Q: What does r²SCAN+U give for MgCo2V2O8 (space group C2/m)?
A: The elastic constant C11 is 235 GPa, the elastic constant C12 is 98.7 GPa, the elastic constant C13 is 90.9 GPa, the elastic constant C22 is 204 GPa, the elastic constant C23 is 86.0 GPa and the elastic constant C33 is 223 GPa.

Q: What does r²SCAN+U give for ludwigite (BFeMg2O5)?
A: The m*h,∥c is 0.70 m0 and the mh* (∥ a) is 22 m0.

Task: estimate the r2SCAN meta-GGA result for CGaTa3 (space group No. 63).
Answer: electronic density of states at the Fermi level N(EF) 0.38 per eV per atom

Task: estimate the r2SCAN meta-GGA result for PdAu6 (space group R-3m).
Answer: average Bader charge of Pd 0.09 e and average Bader charge of Au -0.02 e

Task: estimate the r2SCAN meta-GGA result for GeLa6Mg23 (space group No. 225).
Answer: volume-normalised absorption cross-section of a small spherical particle in water over 400–700 nm 18 μm²/μm³ and volume-normalised absorption cross-section of a small spherical particle in water over 700–1350 nm 4.1 μm²/μm³

Q: What does r²SCAN+U give for Ba2Mn2PO3F7 (space group P21/c)?
A: The B0 is 58 GPa.

Task: estimate the r²SCAN+U result for LiGdUF8 (space group I-4).
Answer: volume magnetization μ0M 0.37 T

Q: What does r²SCAN shifted to the HSE06 gap give for BeO (space group No. 216)?
A: The direct absorption onset at α = 10 μm⁻¹ is 9.91 eV, the direct-transition absorption coefficient α(589 nm) is 0.00 per μm and the limiting efficiency of a 0.5-micrometre-thick solar cell based on the direct absorption spectrum is 0.0 %.